Simulation summary

We ran DFT-r2SCAN on a Zn atom (bonded to 4 O; 3.30 Å from the defect) at an O vacancy (charge +2; the missing O was bonded to 3 In; nearest metals In at 1.9 Å, In at 2.1 Å, In at 2.6 Å, Zn at 2.9 Å and Zn at 3.3 Å) in amorphous In-Zn-O with In:Zn = 1:1 (remark: not checked against measurements; a learned potential made the glass; without the cell's charged background, about 0.2 eV higher per unit of positive charge; with the core hole its sign may differ) and found that its initial-state contribution to the Zn 1s binding energy shift from the average over Zn atoms in the defect-free film is 0.41 eV and its initial-state contribution to the Zn 1s binding energy shift, referenced to the same atom with no defect present is 0.18 eV.

We ran DFT-r2SCAN on a Zn atom (bonded to 4 O; 2.86 Å from the defect) at interstitial H (charge -1; as a hydroxyl; nearest metals Zn at 2.4 Å, Zn at 2.5 Å, Ga at 2.5 Å, Zn at 2.9 Å and Zn at 3.1 Å) in a-InGaZnO₄ (cooling rate 270 K/ps) (remark: not checked against measurements; a learned potential made the glass; metals trap two of the electrons, and in HSE06 such forms are almost never as stable as charge +1; without the cell's charged background, about 0.2 eV higher per unit of positive charge; with the core hole its sign may differ) and found that its initial-state contribution to the Zn 1s binding energy shift from the average over Zn atoms in the defect-free film is 0.11 eV and its initial-state contribution to the Zn 1s binding energy shift, referenced to the same atom with no defect present is 0.18 eV.

When a Zn atom (bonded to 4 O; 3.39 Å from the defect) at interstitial H (charge -1; as a hydroxyl; nearest metals Zn at 2.3 Å, Zn at 2.3 Å, In at 2.5 Å, Zn at 2.6 Å and Zn at 2.6 Å) in amorphous In-Zn-O with In:Zn = 1:5 is calculated with DFT-r2SCAN (remark: not checked against measurements; a learned potential made the glass; it may ionize in a larger cell; metals trap two of the electrons, and in HSE06 such forms are almost never as stable as charge +1; includes a lasting rearrangement of the glass; without the cell's charged background, about 0.2 eV higher per unit of positive charge; with the core hole its sign may differ), the initial-state contribution to the Zn 1s binding energy shift from the average over Zn atoms in the defect-free film is 0.30 eV and the initial-state contribution to the Zn 1s binding energy shift, referenced to the same atom with no defect present is -0.02 eV.

We ran DFT-r2SCAN on a Zn atom (bonded to 3 O; 3.35 Å from the defect) at an O vacancy (charge +2; the missing O was bonded to 1 In, 1 Ga and 2 Zn; nearest metals Zn at 2.4 Å, Zn at 2.4 Å, Ga at 2.6 Å, Zn at 3.3 Å and Ga at 3.4 Å) in amorphous phase of In-Ga-Zn-O with 1:1:2 cation stoichiometry (remark: not checked against measurements; a learned potential made the glass; includes a lasting rearrangement of the glass; without the cell's charged background, about 0.2 eV higher per unit of positive charge; with the core hole its sign may differ) and found that its initial-state contribution to the Zn 1s binding energy shift from the average over Zn atoms in the defect-free film is 0.39 eV and its initial-state contribution to the Zn 1s binding energy shift, referenced to the same atom with no defect present is -0.47 eV.

We ran DFT-r2SCAN on a Zn atom (bonded to 4 O; 3.50 Å from the defect) at an O vacancy holding one H (charge -1; as H on metal; the missing O was bonded to 2 In and 2 Zn; nearest metals In at 1.6 Å, In at 1.9 Å, In at 2.5 Å, Zn at 2.5 Å and Zn at 2.8 Å) in amorphous phase of In-Ga-Zn-O with 5:1:6 cation stoichiometry (remark: not checked against measurements; a learned potential made the glass; it may ionize in a larger cell; metals trap two of the electrons, and in HSE06 such forms are almost never as stable as charge +1; includes a lasting rearrangement of the glass; without the cell's charged background, about 0.2 eV higher per unit of positive charge; with the core hole its sign may differ) and found that its initial-state contribution to the Zn 1s binding energy shift from the average over Zn atoms in the defect-free film is -0.17 eV and its initial-state contribution to the Zn 1s binding energy shift, referenced to the same atom with no defect present is 0.02 eV.

We ran DFT-r2SCAN on a Zn atom (with a share of the trapped electrons; neighbours O at 1.97, 1.97 and 2.17 Å; nearest metal Zn at 2.53 Å; 2.25 Å from the defect) at an O vacancy (charge 0; the missing O was bonded to 4 Zn; nearest metals Zn at 1.5 Å, Zn at 1.6 Å, Zn at 2.3 Å, Zn at 2.4 Å and Zn at 3.6 Å) in amorphous Ga-Zn-O with Ga:Zn = 1:5 (remark: not checked against measurements; a learned potential made the glass; with the core hole its sign may differ) and found that its initial-state contribution to the Zn 1s binding energy shift from the average over Zn atoms in the defect-free film is 0.66 eV and its initial-state contribution to the Zn 1s binding energy shift, referenced to the same atom with no defect present is 0.43 eV.

We ran DFT-r2SCAN on a Zn atom (bonded to 4 O; 3.89 Å from the defect) at an O vacancy (charge 0; the missing O was bonded to 2 In and 1 Ga; nearest metals Ga at 1.6 Å, In at 1.9 Å, In at 2.6 Å, Zn at 2.7 Å and Zn at 2.9 Å) in amorphous In-Ga-Zn oxide (In:Ga:Zn = 2:1:1) (remark: not checked against measurements; a learned potential made the glass; with the core hole its sign may differ) and found that its initial-state contribution to the Zn 1s binding energy shift from the average over Zn atoms in the defect-free film is 0.02 eV and its initial-state contribution to the Zn 1s binding energy shift, referenced to the same atom with no defect present is 0.03 eV.

When a Zn atom (with a share of the trapped electrons; neighbours O at 1.95, 2.02 and 2.27 Å; nearest metal In at 2.60 Å; 3.53 Å from the defect) at interstitial H (charge -1; as a hydroxyl; nearest metals Zn at 2.4 Å, Zn at 2.5 Å, Zn at 2.6 Å, Ga at 2.6 Å and Zn at 3.0 Å) in amorphous phase of In-Ga-Zn-O with 1:3:6 cation stoichiometry is calculated with DFT-r2SCAN (remark: not checked against measurements; a learned potential made the glass; metals trap two of the electrons, and in HSE06 such forms are almost never as stable as charge +1; includes a lasting rearrangement of the glass; without the cell's charged background, about 0.2 eV higher per unit of positive charge; with the core hole its sign may differ), the initial-state contribution to the Zn 1s binding energy shift from the average over Zn atoms in the defect-free film is 0.49 eV and the initial-state contribution to the Zn 1s binding energy shift, referenced to the same atom with no defect present is -0.09 eV.

We ran DFT-r2SCAN on a Zn atom (bonded to 4 O; 2.39 Å from the defect) at interstitial H (charge -1; as a hydroxyl; nearest metals Zn at 2.4 Å, Zn at 2.4 Å, In at 2.5 Å, In at 2.6 Å and Zn at 3.4 Å) in amorphous In-Zn-O with In:Zn = 1:3 (remark: not checked against measurements; a learned potential made the glass; it may ionize in a larger cell; metals trap two of the electrons, and in HSE06 such forms are almost never as stable as charge +1; without the cell's charged background, about 0.2 eV higher per unit of positive charge; with the core hole its sign may differ) and found that its initial-state contribution to the Zn 1s binding energy shift from the average over Zn atoms in the defect-free film is -0.49 eV and its initial-state contribution to the Zn 1s binding energy shift, referenced to the same atom with no defect present is -0.38 eV.

We ran DFT-r2SCAN on a Zn atom (bonded to 5 O; 3.88 Å from the defect) at an O vacancy (charge +2; the missing O was bonded to 1 In, 1 Ga and 2 Zn; nearest metals Zn at 2.3 Å, Zn at 2.3 Å, Ga at 2.9 Å, Ga at 3.2 Å and In at 3.7 Å) in amorphous In-Ga-Zn oxide (In:Ga:Zn = 4:2:3) (remark: not checked against measurements; a learned potential made the glass; includes a lasting rearrangement of the glass; without the cell's charged background, about 0.2 eV higher per unit of positive charge; with the core hole its sign may differ) and found that its initial-state contribution to the Zn 1s binding energy shift from the average over Zn atoms in the defect-free film is -0.06 eV and its initial-state contribution to the Zn 1s binding energy shift, referenced to the same atom with no defect present is -0.16 eV.

When a Zn atom (bonded to 5 O; 3.81 Å from the defect) at an O vacancy holding two H (charge 0; as two H on metals; the missing O was bonded to 1 Ga and 2 Zn; nearest metals Zn at 1.8 Å, Zn at 1.9 Å, Ga at 2.4 Å, Zn at 3.3 Å and Ga at 3.3 Å) in amorphous phase of In-Ga-Zn-O with 1:1:4 cation stoichiometry is calculated with DFT-r2SCAN (remark: not checked against measurements; a learned potential made the glass; with the core hole its sign may differ), the initial-state contribution to the Zn 1s binding energy shift from the average over Zn atoms in the defect-free film is -0.48 eV and the initial-state contribution to the Zn 1s binding energy shift, referenced to the same atom with no defect present is 0.04 eV.

We ran DFT-r2SCAN on a Zn atom (neighbours O at 1.88, 1.91, 1.94 and 2.12 Å; nearest metal Ga at 2.88 Å; 2.39 Å from the defect) at interstitial H (charge +1; as a hydroxyl; nearest metals Zn at 2.4 Å, Zn at 2.4 Å, In at 2.7 Å, In at 2.8 Å and In at 2.8 Å) in amorphous In-Ga-Zn oxide (In:Ga:Zn = 2:1:3) (remark: not checked against measurements; a learned potential made the glass; without the cell's charged background, about 0.2 eV higher per unit of positive charge; with the core hole its sign may differ) and found that its initial-state contribution to the Zn 1s binding energy shift from the average over Zn atoms in the defect-free film is 0.15 eV and its initial-state contribution to the Zn 1s binding energy shift, referenced to the same atom with no defect present is 0.48 eV.